Computed values

Cu3SbSe4 (Pmm2) by r²SCAN -> DOS within ~0.4 eV of E$_F$ 0.519 states/eV per atom
Ni5In3Sn2 (Cmcm) by GGA-PBEsol -> DOS within ~0.4 eV of E$_F$ 0.429 states/eV per atom, G$_H$ 61.58 GPa, VRH-averaged elastic modulus E 159.8 GPa, Voigt-Reuss-Hill Poisson ratio ν$_{VRH}$ 0.298, polycrystalline P-wave velocity 4.806 km s⁻¹, aggregate shear-wave velocity V$_S$ 2.579 km s⁻¹
MgSc$_6$Sn (#187) by LDA -> DOS within ~0.4 eV of E$_F$ 1.469 states/eV per atom
Ta$_4$Pt$_4$SiGe$_3$ (#8) by r2SCAN+SOC -> DOS within ~0.4 eV of E$_F$ 0.336 states/eV per atom, alloy formation enthalpy from the P21/m parent compounds TaPtGe and TaPtSi 5.755 meV/atom
Zr$_5$AgSn$_3$ (#193), $\mathrm{v_{Sn}}$[0] center, 36-atom simulation cell by OFR2 -> DOS within ~0.4 eV of E$_F$ 0.750 states/eV per atom
Cu$_3$AsSe$_4$ (#121), $\mathrm{I_{Se}}$ center, substituted fraction x = 1/16 by SOGGA11 -> DOS within ~0.4 eV of E$_F$ 0.449 states/eV per atom
LaCrO4 (P21/c), N substituting for O (site 1 of 4), 1 in 16 by GGA-PBEsol -> DOS within ~0.4 eV of E$_F$ 0.366 states/eV per atom, spin polarization ratio near the Fermi energy 87.09 %, total magnetic moment per cell 3 Bohr magnetons, highest spin moment of any atom 0.753 Bohr magnetons
HfMn6Ge6 (P6/mmm), neutral Ge vacancy (site 3 of 3), 39-atom cell by r²SCAN -> DOS within ~0.4 eV of E$_F$ 0.407 states/eV per atom, spin polarization ratio near the Fermi energy -15.03 %, total magnetic moment per cell 40.61 Bohr magnetons, highest spin moment of any atom 2.583 Bohr magnetons
CoNi$_2$CuAl$_4$ (#166), $\mathrm{Ag_{Ni}}$ center, substituted fraction x = 1/8 by r²SCAN -> DOS within ~0.4 eV of E$_F$ 0.370 states/eV per atom
Hf3NbAl2C2 (P3m1), neutral C-on-Al antisite (next to 6 Al and 6 Hf), 32-atom cell by HSE -> DOS within ~0.4 eV of E$_F$ 0.266 states/eV per atom
Zr4AuGaN2 (P-6m2) by r2SCAN+SOC -> DOS within ~0.4 eV of E$_F$ 0.414 states/eV per atom
Ga3Al2P2Sb3 (R3m), neutral Sb-on-Ga antisite (next to 1 P and 3 Sb), 30-atom cell by r²SCAN (remark: doubtful: the average over energy may be far from the value at the Fermi level itself, and can even change the other way) -> DOS within ~0.4 eV of E$_F$ 0.090 states/eV per atom
Ti$_2$NbAl$_9$ (#139), $\mathrm{Al_{Nb}}$[0] center, 48-atom simulation cell by r²SCAN -> DOS within ~0.4 eV of E$_F$ 0.307 states/eV per atom
Sc$_2$Pd$_2$Pt$_2$Zn$_3$ (#8) by SCAN+rVV10 -> DOS within ~0.4 eV of E$_F$ 0.319 states/eV per atom
Mg$_4$La$_3$Sc (#123), $\mathrm{Li_{Mg}}$ center (9-fold site), doped with 25% lithium by GGA-PBEsol -> DOS within ~0.4 eV of E$_F$ 1.080 states/eV per atom
Hf$_3$TiSe$_4$Te$_4$ (#156), $\mathrm{Hf_{Te}}$[0] center (site 4 of 4), 36-atom simulation cell by BEEF-vdW -> DOS within ~0.4 eV of E$_F$ 0.491 states/eV per atom
NiZnAs (#216), $\mathrm{Pd_{Ni}}$ center, substituted fraction x = 1/8 by GGA-PBEsol -> DOS within ~0.4 eV of E$_F$ 0.394 states/eV per atom
AuSb$_3$Se$_3$ (#11), $\mathrm{Bi_{Sb}}$ center (next to 2 Au and 3 Se), substituted fraction x = 1/12 by r2SCAN+D4 -> DOS within ~0.4 eV of E$_F$ 0.330 states/eV per atom
ZrPdAg (#129), $\mathrm{Mo_{Zr}}$ center, substituted fraction x = 1/8 by SOGGA -> DOS within ~0.4 eV of E$_F$ 0.516 states/eV per atom
W$_3$SnS$_4$Se$_4$ (#6), $\mathrm{Cl_{S}}$ center (site 1 of 4), substituted fraction x = 1/8 by GFN1-xTB (tight binding) -> DOS within ~0.4 eV of E$_F$ 0.283 states/eV per atom
Sc$_5$SbBi$_4$ (#71) by HSE -> DOS within ~0.4 eV of E$_F$ 0.133 states/eV per atom
Hf$_2$VTe$_6$ (#2), $\mathrm{In_{V}}$ center, substituted fraction x = 1/4 by HSE -> DOS within ~0.4 eV of E$_F$ 0.261 states/eV per atom, spin polarization ratio near the Fermi energy 9.52 %, total magnetic moment per cell 5.255 Bohr magnetons, highest spin moment of any atom 2.091 Bohr magnetons
Ti3Ni4 (R-3), Be substituting for Ni (14-fold site), 1 in 16 by rSCAN -> DOS within ~0.4 eV of E$_F$ 0.789 states/eV per atom
LaPt$_4$Pd (#187), $\mathrm{Li_{Pd}}$ center, substituted fraction x = 1/6 by r2SCAN+SOC -> DOS within ~0.4 eV of E$_F$ 0.623 states/eV per atom